DFT results

Formula & Symmetry & System & Functional & N(E) within ~0.4 eV of E$_{F}$ [states/eV per atom] \\
\hline
rhombohedral TaSiC$_{2}$ & R3m & Sb on the Si site, 1 in 16 & PBEsol & 0.333 \\